Q: What does DFT (r2SCAN) give for a Ga atom (bonded to 4 O; 3.40 Å from the defect) at an O vacancy holding one H (charge -1; as H on metal; the missing O was bonded to 2 In and 2 Zn; nearest metals In at 1.7 Å, Zn at 1.8 Å, In at 2.1 Å, Zn at 2.3 Å and Ga at 3.4 Å) in a-InGaZnO₄ (low density, 5.24 g/cc) (remark: not checked against measurements; a learned potential made the glass; it may ionize in a larger cell; metals trap two of the electrons, and in HSE06 such forms are almost never as stable as charge +1; without the cell's charged background, about 0.2 eV higher per unit of positive charge; with the core hole its sign may differ)?
A: The initial-state Ga 1s core-level binding energy shift relative to the Ga average in the defect-free film is 0.03 eV and the Ga 1s BE shift (initial state only, same atom, defective minus pristine) is -0.14 eV.